Computed values

Task: estimate the PBEsol result for VCr$_{3}$Fe$_{10}$ (space group Amm2, no. 38).
Answer: mean V–neighbor distance (8 nearest neighbors) 2.434 Å

Q: What does r2SCAN give for Ta8VMo (space group Cm)?
A: The mean V–neighbor distance (8 nearest neighbors) is 2.800 Å and the mean Ta–neighbor distance (8 nearest neighbors) is 2.829 Å.

Q: What does r2SCAN give for VMo4Sn (space group Cmmm)?
A: The mean V–neighbor distance (8 nearest neighbors) is 2.727 Å.

Q: What does r2SCAN give for Ta$_{2}$NbVW$_{2}$Mo$_{2}$ (space group Cmcm, no. 63)?
A: The mean V–neighbor distance (8 nearest neighbors) is 2.750 Å.

Task: estimate the PBEsol result for NbV7W6 (space group Pm).
Answer: mean V–neighbor distance (8 nearest neighbors) 2.654 Å and mean Nb–neighbor distance (8 nearest neighbors) 2.682 Å

Task: estimate the r2SCAN result for V$_{2}$FeS$_{4}$ (space group Pm, no. 6).
Answer: mean V–neighbor distance (8 nearest neighbors) 2.477 Å and mean Fe–neighbor distance (8 nearest neighbors) 2.428 Å